{"compound": "non-crystalline InGaZnO4 formed by cooling at 3 kelvin per picosecond", "system": "Zn atom (bonded to 4 O; 2.65 Å from the defect) at interstitial H (charge +1; as a hydroxyl; nearest metals Ga at 2.5 Å, Zn at 2.7 Å, Zn at 2.7 Å, In at 2.8 Å and Zn at 2.8 Å)", "method": "r2SCAN meta-GGA", "remark": "such values missed their lab check; a learned potential made the glass", "zinc-67 quadrupolar coupling C_Q [MHz]": -24.1, "quadrupolar asymmetry": 0.27}